PBEsol run on α-cristobalite SiO2(101) slab bearing 4.9 single silanols (≡Si-OH) per square nanometer of surface, band of the O-C stretch of CH3 bonded to O (the 3rd highest in wavenumber of 3 such; one mode per cell) at the reacting site before the step O-Hf(OMe)3* → O-HfH(OMe)2* + H2C=O (earlier: Hf(OMe)4 monomer binds at O-H and loses OMe as MeOH), 1.6 nm² per periodic cell (remark: not checked against measurements) finished: infrared intensity (per cell, field normal to the surface) = 7.2 km/mol
HSE06 ΔSCF on r²SCAN+rVV10 geometries run on bare monoclinic HfO2(001), Si atom (bonded to 3 C and Cl) of intact adsorbed SiMe3Cl, coverage 0.95 per nm² (remark: not checked against measurements; the surface is metastable, as it has a lower form; at best metastable, as a reacted form is lower; a bond of the surface opens) finished: core-level Si 2p3/2 binding-energy shift (relative to Si bonded to 3 C and Cl in gaseous SiMe3Cl) = 0.63 eV